{"compound": "4H-SiC", "system": "C-site Al, at a cubic (k) C lattice site, total spin moment 2 μB in the +3 charge state and 1 μB in the +2 charge state", "method": "HSE", "remark": "the spin is unsure; the same atoms are lower as another defect; such barriers missed their lab check, and real ones can be far lower", "non-radiative electron-capture barrier by Marcus theory, starting from charge state +3 [eV]": 2.31, "classical h⁺ capture barrier (CCD curve crossing, q_initial = +2) [eV]": 0.03, "E_b (Marcus), hole capture, q = +2 [eV]": 0.02}